Simulation summary

crystal, method, remark, out-of-plane migration barrier through the layer from the landing site [eV]
lone cesium atom on a free-standing one-layer 1H-MoTe2 membrane with one vacant Te column (two Te atoms missing), RPBE on r2SCAN+rVV10 geometries, not checked against measurements, 2.56